Calculated properties

CoFeTe2 (space group P-3m1) by r2SCAN+rVV10 => density 7.76 g/cm³, energy above competing phases 156 meV/atom, cohesive energy 3.74 eV/atom, states at Fermi level 0.45 per eV per atom
Fe3IrN (space group Pm-3m) by r2SCAN => net moment 1.90 μB/atom